When Cs2KLi3Se3O12 (Imm2, no. 44) is calculated with HSE06, the mean distance from K to its 16 nearest neighbours is 3.423 Å.